First-principles data

Compound, Symmetry, Case, Method, Remark, DOS near EF (about ±0.4 eV) [states/eV per atom]
Ti2PtNiSi2, Pmn21, constrained to the Ti2PtPdSi2 lattice, TASK, "doubtful: the average over energy may be far from the value at the Fermi level itself, and can even change the other way", 0.413
L12 Ni3Ge, Pm-3m, -, r2SCAN meta-GGA, -, 0.640